Calculated properties

a single C adatom on Zn(0001) by r2SCAN+rVV10 -> shortest adatom–Zn bond length at the saddle point of the hop with the lowest activation energy 1.90 Å, z_TS − z_top(clean) for the lowest-barrier hop 1.47 Å, net atomic charge from Bader analysis at the saddle of the easiest hop -1.05 e, adatom local spin magnetic moment, magnitude, by Hirshfeld analysis at the saddle of the minimum-barrier hop 0.00 μB